GFN1-xTB (tight binding) run on InB3N2P2 [Imm2] (remark: doubtful: it relaxed to a cell whose proportions differ from the given one's by over 8%) finished: volume = 13.2 Å³/atom